Calculated properties

W3Mn3B (Fd-3m) | PBE | formation energy per atom: -0.06 eV/atom
VMoGeSi$_{3}$ (Amm2) | PET-OMat-S (machine-learned potential) (remark: without LO-TO splitting) | highest Γ-point phonon frequency: 385 cm-1
Sr2CaTi2O7 (I4mm) | MACE-MPA-0 (machine-learned potential) | min. optical phonon freq. at Γ (imag. as negative): -64.88 cm-1
α-GaN, -2.4% uniaxial strain along [1-100] | GFN1-xTB (tight binding) | min. optical phonon freq. at Γ (imag. as negative): 97.18 cm-1
CdPtH$_{6}$ (R$\bar{3}$), at 6 GPa | PBEsol | a-axis lattice constant: 4.341 angstrom | c-axis lattice parameter: 11.60 angstrom | theoretical density: 8.252 g/cm3 | mean nearest-neighbor separation: 1.687 angstrom | shortest center-to-vertex distance in the Cd coordination polyhedron: 2.048 angstrom | longest Cd bond length in the first coordination shell: 2.048 angstrom
RuMn (Cmmm) | PBE (remark: not the ground state) | theoretical density: 9.568 g/cm3 | mean nearest-neighbor separation: 2.556 angstrom | a-axis lattice constant: 2.894 angstrom | unit-cell parameter b: 4.440 angstrom | c-axis lattice parameter: 4.215 angstrom | mean bond length between the Mn site and its 14 nearest neighbours: 2.775 angstrom
MgCdSe$_{2}$ (P3m1) | WC | calculated bandgap: 1.28 eV
AlNbO4 (P-4m2) | PBEsol | calculated minimum direct band gap: 2.246 eV
Mg$_{2}$Cd$_{3}$Te$_{5}$ (R3m), -2% uniaxial strain along [0001] | r2SCAN | direction-averaged hole mass m$_{h}$ (harmonic mean): 0.358 m_0 | strain energy E$_{s}$: 2.280 meV atom⁻¹ | uniaxial stress (tension positive): -0.989 GPa
InAlPAs (R3m) | HSE06+D3(BJ) | calculated minimum direct band gap: 1.387 eV
Li2MgSi2O6 (R-3), at 3 GPa | HSE06@PBE | calculated minimum direct band gap: 5.763 eV
Be$_{2}$ZnCl$_{6}$ (C222) | SevenNet-l3i5 (machine-learned potential) | formation energy per atom: -1.27 eV/atom